First-principles data

r²SCAN gives YS2 [C2/m] a theoretical minimum vertical band gap of 2.457 eV.